Calculated properties

formula & space group & case & functional & radial distance R of the 3 nearest N atoms from K [angstrom] & longitudinal force constant Φ$_{L}$(K–N) for the 3 N atoms nearest to K [eV/Å²] & separation between potassium and its 4th closest neighboring nitrogen atom [angstrom] & K–N stretching force constant for the 4th nearest N atom [eV/Å²] \\
\hline
wurtzite GaN & P63mc & K on Ga's site, charge -2 & PBEsol & 2.36 & 6.3 & 2.40 & 5.7 \\